tetragonal ZnGa2GeP4 in I-4, #82 (spin polarization neglected) was studied in DFT-r2SCAN, where its formation energy from the elements equals -0.40 eV per atom.
Within r2SCAN+rVV10, NaS2 in P2/c is found to have a formation energy from the elements of -0.58 eV per atom. Experimentally, Na2S4 (I-42d) has a formation enthalpy of -99 kcal/mol.
Within DFT-r2SCAN, Cu56Au12Si9 in R-3 is found to have a formation energy from the elements of -0.01 eV per atom.
Within rev-vdW-DF2, GeC11F24 in P1 is found to have a formation energy from the elements of -1.22 eV per atom.
Within DFT-r2SCAN, rhombohedral CaPtO3 in R-3, #148 (spin polarization neglected) is found to have a formation energy from the elements of -1.72 eV per atom.
Within DFT-r2SCAN, hexagonal TiAl12 in P6_3/m, #176 is found to have a formation energy from the elements of -0.04 eV per atom.
LuBiMg2O6 in R3 was studied in DFT-r2SCAN, where its formation energy from the elements equals -2.49 eV per atom.
monoclinic Hg2In8SnSe3S13 in Cm, #8 was studied in r2SCAN+rVV10, where its formation energy from the elements equals -0.66 eV per atom.